DFT-PBEsol run on YZr3C2S2 in P3m1 finished: elastic modulus C33 = 310.7 GPa, elastic modulus C44 = 129.5 GPa, Poisson's ratio from the Hill-averaged bulk and shear moduli = 0.216, aggregate compressional wave velocity VP = 7.237 km s⁻¹, S-wave velocity of the polycrystalline material = 4.354 km s⁻¹, elastic Debye temperature θD = 571.6 K
DFT-r2SCAN run on PbCd2HgSe4 in I-42m finished: elastic modulus C33 = 52.88 GPa, elastic modulus C44 = 2.56 GPa, highest phonon frequency at q = 0 for the cell used in the calculation = 172.2 cm^-1, mixing enthalpy with respect to I-42m PbCd3Se4 and I-42m PbHg3Se4 = 1.469 meV/atom, Poisson's ratio from the Hill-averaged bulk and shear moduli = 0.453, aggregate compressional wave velocity VP = 2.884 km s⁻¹
DFT-PBEsol run on Ba2IrNiZn6 in R-3m finished: elastic modulus C33 = 74.75 GPa, elastic modulus C44 = 42.14 GPa, Poisson's ratio from the Hill-averaged bulk and shear moduli = 0.333, aggregate compressional wave velocity VP = 3.615 km s⁻¹, S-wave velocity of the polycrystalline material = 1.810 km s⁻¹, elastic Debye temperature θD = 219.7 K
DFT-r2SCAN run on Ru3Pt2Ni in P3m1 finished: elastic modulus C33 = 464.6 GPa, elastic modulus C44 = 80.23 GPa, Poisson's ratio from the Hill-averaged bulk and shear moduli = 0.339, aggregate compressional wave velocity VP = 5.319 km s⁻¹, S-wave velocity of the polycrystalline material = 2.628 km s⁻¹, elastic Debye temperature θD = 366.9 K
DFT-PBEsol run on YHf2N3 in P-3m1 finished: elastic modulus C33 = 437.3 GPa, elastic modulus C44 = 188.8 GPa, Poisson's ratio from the Hill-averaged bulk and shear moduli = 0.219, aggregate compressional wave velocity VP = 6.492 km s⁻¹, S-wave velocity of the polycrystalline material = 3.894 km s⁻¹, elastic Debye temperature θD = 557.2 K
DFT-PBEsol run on Tl2HgSiTe4 in I-42m finished: elastic modulus C33 = 55.86 GPa, elastic modulus C44 = 11.39 GPa, Poisson's ratio from the Hill-averaged bulk and shear moduli = 0.316, aggregate compressional wave velocity VP = 2.309 km s⁻¹, S-wave velocity of the polycrystalline material = 1.199 km s⁻¹, elastic Debye temperature θD = 128.2 K
DFT-PBEsol run on BaNiAuP in P4/nmm finished: elastic modulus C33 = 110.8 GPa, elastic modulus C44 = 18.96 GPa, Poisson's ratio from the Hill-averaged bulk and shear moduli = 0.321, aggregate compressional wave velocity VP = 3.684 km s⁻¹, S-wave velocity of the polycrystalline material = 1.893 km s⁻¹, elastic Debye temperature θD = 229.2 K
DFT-PBEsol run on SrSc4Zn5 in P4/mmm finished: elastic modulus C33 = 106.3 GPa, elastic modulus C44 = 52.09 GPa, Poisson's ratio from the Hill-averaged bulk and shear moduli = 0.255, aggregate compressional wave velocity VP = 4.893 km s⁻¹, S-wave velocity of the polycrystalline material = 2.807 km s⁻¹, elastic Debye temperature θD = 344.7 K
DFT-PBEsol run on LaScAl2 in P4/mmm finished: elastic modulus C33 = 107.9 GPa, elastic modulus C44 = 63.97 GPa, Poisson's ratio from the Hill-averaged bulk and shear moduli = 0.254
DFT-PBEsol run on Y2Pt2Sn in P4/mbm finished: elastic modulus C33 = 149.3 GPa, elastic modulus C44 = 52.11 GPa, Poisson's ratio from the Hill-averaged bulk and shear moduli = 0.335, aggregate compressional wave velocity VP = 3.979 km s⁻¹, S-wave velocity of the polycrystalline material = 1.985 km s⁻¹, elastic Debye temperature θD = 239.0 K
HSE12s run on ScZn2Ga in P4/mmm finished: elastic modulus C33 = 123.6 GPa, elastic modulus C44 = 63.87 GPa, Poisson's ratio from the Hill-averaged bulk and shear moduli = 0.253
DFT-PBEsol run on Ba4AgIn in P4/mmm finished: elastic modulus C33 = 20.59 GPa, elastic modulus C44 = 9.07 GPa, Poisson's ratio from the Hill-averaged bulk and shear moduli = 0.250, aggregate compressional wave velocity VP = 2.380 km s⁻¹, S-wave velocity of the polycrystalline material = 1.374 km s⁻¹, elastic Debye temperature θD = 130.1 K
DFT-PBEsol run on Ni2In-type Zr2Al finished: elastic modulus C33 = 202.3 GPa, elastic modulus C44 = 59.90 GPa, Poisson's ratio from the Hill-averaged bulk and shear moduli = 0.278, aggregate compressional wave velocity VP = 5.667 km s⁻¹, S-wave velocity of the polycrystalline material = 3.141 km s⁻¹, elastic Debye temperature θD = 384.0 K
DFT-PBEsol run on Ru4Rh3Ni in P-6m2 finished: elastic modulus C33 = 564.7 GPa, elastic modulus C44 = 109.4 GPa, Poisson's ratio from the Hill-averaged bulk and shear moduli = 0.294, aggregate compressional wave velocity VP = 6.405 km s⁻¹, S-wave velocity of the polycrystalline material = 3.457 km s⁻¹, elastic Debye temperature θD = 487.3 K
DFT-PBEsol run on NiCu8 in I4/mmm finished: elastic modulus C33 = 222.7 GPa, elastic modulus C44 = 104.9 GPa, Poisson's ratio from the Hill-averaged bulk and shear moduli = 0.331, aggregate compressional wave velocity VP = 5.325 km s⁻¹, S-wave velocity of the polycrystalline material = 2.678 km s⁻¹, elastic Debye temperature θD = 399.9 K
DFT-PBEsol run on Ti7Cu3Al4 in P4mm finished: elastic modulus C33 = 188.3 GPa, elastic modulus C44 = 106.5 GPa, Poisson's ratio from the Hill-averaged bulk and shear moduli = 0.282
DFT-PBEsol run on LaAu2GaSi in P4/nmm finished: elastic modulus C33 = 139.7 GPa, elastic modulus C44 = 63.83 GPa, Poisson's ratio from the Hill-averaged bulk and shear moduli = 0.319, aggregate compressional wave velocity VP = 4.049 km s⁻¹, S-wave velocity of the polycrystalline material = 2.087 km s⁻¹, elastic Debye temperature θD = 257.7 K
DFT-PBEsol run on LaRhGe in I4_1md finished: elastic modulus C33 = 162.5 GPa, elastic modulus C44 = 11.26 GPa, Poisson's ratio from the Hill-averaged bulk and shear moduli = 0.419, aggregate compressional wave velocity VP = 4.045 km s⁻¹, S-wave velocity of the polycrystalline material = 1.507 km s⁻¹, elastic Debye temperature θD = 181.8 K
DFT-PBEsol run on La4CoBi2 in I4/mmm finished: elastic modulus C33 = 101.3 GPa, elastic modulus C44 = 18.55 GPa, Poisson's ratio from the Hill-averaged bulk and shear moduli = 0.301, aggregate compressional wave velocity VP = 3.348 km s⁻¹, S-wave velocity of the polycrystalline material = 1.785 km s⁻¹, elastic Debye temperature θD = 189.2 K
DFT-PBEsol run on W4Ni9 in R-3m finished: elastic modulus C33 = 512.5 GPa, elastic modulus C44 = 87.45 GPa, Poisson's ratio from the Hill-averaged bulk and shear moduli = 0.328, aggregate compressional wave velocity VP = 5.590 km s⁻¹, S-wave velocity of the polycrystalline material = 2.826 km s⁻¹, elastic Debye temperature θD = 414.2 K
DFT-PBEsol run on Ti4Nb4Zn in I4/mmm finished: elastic modulus C33 = 200.3 GPa, elastic modulus C44 = 52.51 GPa, Poisson's ratio from the Hill-averaged bulk and shear moduli = 0.345, aggregate compressional wave velocity VP = 5.473 km s⁻¹, S-wave velocity of the polycrystalline material = 2.659 km s⁻¹, elastic Debye temperature θD = 349.7 K
DFT (LDA) run on ZnAl2SiAs4 in I-42m finished: elastic modulus C33 = 116.6 GPa, elastic modulus C44 = 57.67 GPa, Poisson's ratio from the Hill-averaged bulk and shear moduli = 0.256, aggregate compressional wave velocity VP = 5.625 km s⁻¹, S-wave velocity of the polycrystalline material = 3.220 km s⁻¹, elastic Debye temperature θD = 382.5 K
DFT-PBEsol run on HfAuAl in P6_3/mmc finished: elastic modulus C33 = 140.6 GPa, elastic modulus C44 = 61.33 GPa, Poisson's ratio from the Hill-averaged bulk and shear moduli = 0.335, aggregate compressional wave velocity VP = 4.099 km s⁻¹, S-wave velocity of the polycrystalline material = 2.040 km s⁻¹, elastic Debye temperature θD = 262.4 K
DFT-HSE06 run on YPd4Ga8 in I4/mmm finished: elastic modulus C33 = 184.6 GPa, elastic modulus C44 = 45.58 GPa, Poisson's ratio from the Hill-averaged bulk and shear moduli = 0.308
optB88-vdW run on Sn2Se3 in P-3m1 finished: elastic modulus C33 = 50.04 GPa, elastic modulus C44 = 7.86 GPa, Poisson's ratio from the Hill-averaged bulk and shear moduli = 0.341
DFT-PBEsol run on CaPt3PdB in P6/mmm finished: elastic modulus C33 = 312.1 GPa, elastic modulus C44 = 51.00 GPa, Poisson's ratio from the Hill-averaged bulk and shear moduli = 0.337
DFT-PBEsol run on FePdP in P4/nmm finished: elastic modulus C33 = 365.4 GPa, elastic modulus C44 = 37.52 GPa, Poisson's ratio from the Hill-averaged bulk and shear moduli = 0.366, aggregate compressional wave velocity VP = 5.781 km s⁻¹, S-wave velocity of the polycrystalline material = 2.659 km s⁻¹, elastic Debye temperature θD = 386.1 K
DFT-PBEsol run on Zr2NbCN2 in P-3m1 finished: elastic modulus C33 = 464.0 GPa, elastic modulus C44 = 209.9 GPa, Poisson's ratio from the Hill-averaged bulk and shear moduli = 0.241, aggregate compressional wave velocity VP = 8.245 km s⁻¹, S-wave velocity of the polycrystalline material = 4.819 km s⁻¹, elastic Debye temperature θD = 702.2 K
DFT-HSE06 run on Co2AgAl3 in P4/mmm finished: elastic modulus C33 = 163.7 GPa, elastic modulus C44 = 66.75 GPa, Poisson's ratio from the Hill-averaged bulk and shear moduli = 0.259, aggregate compressional wave velocity VP = 6.141 km s⁻¹, S-wave velocity of the polycrystalline material = 3.503 km s⁻¹, elastic Debye temperature θD = 493.1 K
DFT-PBEsol run on CaMg4Pd2 in P4_2/mnm finished: elastic modulus C33 = 80.58 GPa, elastic modulus C44 = 25.91 GPa, Poisson's ratio from the Hill-averaged bulk and shear moduli = 0.352, aggregate compressional wave velocity VP = 4.466 km s⁻¹, S-wave velocity of the polycrystalline material = 2.133 km s⁻¹, elastic Debye temperature θD = 260.0 K
DFT-HSE06 run on Ti3Nb3GeSi2 in P-62m finished: elastic modulus C33 = 266.5 GPa, elastic modulus C44 = 113.0 GPa, Poisson's ratio from the Hill-averaged bulk and shear moduli = 0.273, aggregate compressional wave velocity VP = 6.982 km s⁻¹, S-wave velocity of the polycrystalline material = 3.900 km s⁻¹, elastic Debye temperature θD = 514.2 K
DFT-PBEsol run on La3CoGa3Sn2 in P-62m finished: elastic modulus C33 = 126.7 GPa, elastic modulus C44 = 60.36 GPa, Poisson's ratio from the Hill-averaged bulk and shear moduli = 0.273, aggregate compressional wave velocity VP = 4.009 km s⁻¹, S-wave velocity of the polycrystalline material = 2.241 km s⁻¹, elastic Debye temperature θD = 259.8 K